Computed values

Crystal	Space group	Theory	Average distance between Se and its 4 nearest neighbours [Å]
In<sub>2</sub>LuAlSe<sub>4</sub>S<sub>2</sub>	P1	DFT (r2SCAN)	2.723